Simulation summary

| formula | space group | case | theory | remark | mean electron effective mass [electron masses] | measured |
|---|---|---|---|---|---|---|
| Sn2CdS3 | P-3m1 | - | PBE | doubtful: the gap is so narrow that the bands may be inverted | 0.16 | - |
| rhombohedral lithium bismuthate (LiBiO<sub>3</sub>) | R-3, no. 148 | - | r2SCAN | - | 0.38 | - |
| orthorhombic KLaTi<sub>2</sub>O<sub>6</sub> | Amm2, no. 38 | shear strain of +3.6% between the [001] and [100] directions | PBEsol | - | 0.99 | - |
| monoclinic SSi<sub>3</sub>O<sub>8</sub> | C2, no. 5 | - | PBEsol | - | 1.47 | - |
| hexagonal carbon dioxide (CO<sub>2</sub>) | P6<sub>2</sub>22, no. 180 | at 6 GPa | LDA | doubtful | 1.12 | - |
| cubic TiSi<sub>5</sub>N<sub>8</sub> | F-43m, no. 216 | - | PBEsol | doubtful | 1.43 | - |
| trigonal yttrium oxyselenide (Y<sub>2</sub>O<sub>2</sub>Se) | P-3m1, no. 164 | -2% strain applied along the [0001] axis | LAK | - | 0.68 | - |
| CsCl-type cesium iodide | Pm-3m, no. 221 | - | GLLB-SC | - | 0.32 | electron mass = 0.96 m_e (CsCl type, polaron mass) |
| tetragonal GeSi<sub>4</sub>C<sub>5</sub> | I-4m2, no. 119 | +2.4% strain applied along the [110] axis | r2SCAN+D3(BJ) | doubtful | 0.30 | - |
| cubic perovskite yttrium orthoaluminate | Pm-3m, no. 221 | - | AM05 | - | 0.44 | - |
| rhombohedral LiNbS<sub>3</sub> | R3c, no. 161 | - | PBE | - | 0.64 | - |
| monoclinic YSc<sub>6</sub>InN<sub>8</sub> | C2/m, no. 12 | - | LDA | doubtful: the gap is so narrow that the bands may be inverted | 0.23 | - |